Task: estimate the HSE06 (partly with r2SCAN force constants) + T-matrix and Boltzmann transport result for a niobium-on-gallium substitution in indium gallium zinc oxide (R3m) (ordered model, q = +2, n_def = 1×10²⁰ cm⁻³, T = 300 K, BTE-RTA without phonon-carrier scattering) (remark: the same calculation in r2SCAN missed its lab check on dopants that give free carriers; the defect's scattering is probably a little low; the real, disordered material conducts heat much less well).
Answer: phonon mean-free-path threshold below which 50% of heat conduction occurs 180 nm